| Formula | System | Theory | Average Ga–I bond length [Å] | Average Ga–OH₂ bond length [Å] | nHB donated to outer-shell waters | Number of solute–outer water hydrogen bonds with the solute as acceptor |
|---|---|---|---|---|---|---|
| [GaI(H2O)5]²⁺ complex in water | singlet with an octahedral ligand arrangement | B3LYP-D4/C-PCM with 12 explicit outer waters | 2.681 | 2.026 | 8 | 1 |